First-principles data

Within HSE06, NaY(CO3)2 (P6_3/m) is found to have a calculated band gap Eg of 6.27 eV.
K3YIr2O9 (P63/mmc) was studied in r2SCAN, where its formation enthalpy equals -1.69 eV per atom.